Simulation summary

Q: What does r2SCAN+rVV10 give for initially adsorbate-free 4H-SiC(11$\bar{2}$0) bearing 11.2 adsorbed HF per nm² (1.07 nm^2 surface supercell) (remark: a rebuilt layer, which a real surface needn't reach)?
A: The mean Bader charge before the modification (surface Si bonded to 1 F of the added atoms) is 2.77 e, the mean Bader charge after the modification (surface Si bonded to 1 F of the added atoms) is 3.05 e, the mean length of the intact back bonds to C before the modification (surface Si bonded to 1 F of the added atoms) is 1.805 Å and the mean length of the intact back bonds to C after the modification (surface Si bonded to 1 F of the added atoms) is 1.857 Å.

Q: What does r2SCAN+rVV10 give for initially bare Ta(110), after adsorbing 4.3 O per nm² (0.92 nm² cell)?
A: The mean Bader charge before the modification (surface Ta bonded to 1 O of the added atoms) is -0.12 e, the mean Bader charge after the modification (surface Ta bonded to 1 O of the added atoms) is 0.22 e, the mean length of the intact back bonds to Ta before the modification (surface Ta bonded to 1 O of the added atoms) is 2.825 Å and the mean length of the intact back bonds to Ta after the modification (surface Ta bonded to 1 O of the added atoms) is 2.829 Å.